Simulation summary

formula; symmetry; system; functional; remark; result
Bi₂As₂Se₃TeS₂; -; ultrathin sheet, keeping the Bi₂Sb₂Se₃TeS₂ lattice; GGA-PBE; -; ionization potential 5.61 eV
SnZrPb₂O₆; Fm3̄m; -; WC; -; mean electron effective mass 0.28 electron masses
Mo₃Ti₂NbN₆; P3m1; -; SevenNet-l3i5 (machine-learned potential); without LO-TO splitting; highest zone-center phonon frequency 614 cm⁻¹
In₂Cu₂SSe₃; C2; +3% equibiaxial strain in (100); DFT-LDA; -; "longest distance from Se to its first shell of neighbours 2.613 Å; strain normal to the (100) plane -4.130 %"
CoLiCsF₄; P4/mmm; 1.5 GPa; r²SCAN; -; "lattice constant a 4.002 Å; lattice constant c 6.759 Å; density 4.214 g/cm³; mean distance to the nearest neighbour 2.142 Å; shortest distance from Cs to its first shell of neighbours 3.176 Å; longest distance from Cs to its first shell of neighbours 3.380 Å"
SiGe; P3m1; at 1 GPa; GFN1-xTB (tight binding); doubtful: the gap is so narrow that the bands may be inverted; mean electron effective mass 0.24 electron masses
Hg₃S₂Te; I4̄m2; keeping the Cd₃S₂Te lattice; WC; -; "shear modulus (Hill average) 10.73 GPa; Young's modulus (Hill average) 30.44 GPa; elastic constant C11 86.65 GPa; elastic constant C33 66.67 GPa; elastic constant C44 14.65 GPa; transverse speed of sound in a polycrystal 1.167 km/s"
TiSnPb₂O₆; P4/mmm; -; GGA-PBE; -; calculated smallest direct gap 1.692 eV
FeCs₃F₆; Fm3̄m; -; PBE+U; -; lattice constant a 9.620 Å
ThSbTe; P4/nmm; +1% biaxial strain in the (001) plane; DFT-LDA; -; density of states within about 0.2 eV of the Fermi level 0.459 states/eV per atom
Cd2AsCl; R3m; -; GGA-PBEsol; -; "lattice constant a 4.416 Å; lattice constant c 20.46 Å; density 4.834 g/cm³; mean distance to the nearest neighbour 2.601 Å; shortest distance from Cl to its first shell of neighbours 2.771 Å; longest distance from Cl to its first shell of neighbours 2.968 Å"
TaRuCa₂O₆; P4/mmm; -; GGA-PBEsol; -; "density 6.223 g/cm³; mean distance to the nearest neighbour 2.082 Å; lattice constant a 3.943 Å; lattice constant c 7.863 Å; mean distance from the Ca site to its 12 nearest neighbours 2.799 Å"
Zn₄S₂SeTe; P3m1; +1.5% axial strain in the [0001] direction; GGA-PBEsol; -; "lattice constant a 3.941 Å; lattice constant c 13.19 Å; density 4.979 g/cm³; mean distance to the nearest neighbour 2.395 Å; shortest distance from Zn to its first shell of neighbours 2.338 Å; longest distance from Zn to its first shell of neighbours 2.638 Å"
ErTaC2; R-3m; -; SevenNet-0 (machine-learned potential); without LO-TO splitting; highest zone-center phonon frequency 663 cm⁻¹
InRbTe₂; I4/mcm; -; GGA-PBE; -; hole mass (harmonic mean over directions) 0.738 m_e
ordered Hg₀.₅Zn₀.₅Te; R3m; +1.2% equibiaxial strain in (0001); GGA-PBE; without LO-TO splitting; highest zone-center phonon frequency 162 cm⁻¹